{"formula": "regular Sn-Al bond with added H near the interface of amorphous Al2O3 on SnO(001)", "case": "0.7 Å into the SnO from interface 1", "xc": "HISS", "remark": "one site in one model; one charge is only metastable; the passivant doesn't stay bonded at the defect; the defect moves or rebonds away from this site; the same calculation in HSE06 missed its lab check", "E_t − E_v (+1/-1), SnO [eV]": 0.61}